DFT results

crystal; symmetry; method; calculated electronic band gap E_g with SOC included [eV]
Nb₅WMn₄; No. 123; r2SCAN; 0.00
CaCu₄Sb₂; No. 166; HSE06; 0.00
Hf₁₀NiSnSb₄; No. 97; r2SCAN; 0.00
Ca5Pt2Ge; I4/mcm; r2SCAN; 0.00
La₄TeSeS₂; No. 10; HSE06; 0.00
La₃RhSn₃Ge₂; No. 189; r2SCAN; 0.00
Ag₃Au₂Sn; No. 70; r2SCAN; 0.00
Au₄In₃Sb₃; No. 156; HSE06; 0.00
Pd₂PtSe₄; No. 74; HSE06; 0.00
Sr₂CoPtO₆; No. 14; r²SCAN+U; 0.00
Ag₂TiV₂Te₆; No. 12; r²SCAN+rVV10; 0.00
YNiSn; P-62m; r2SCAN; 0.00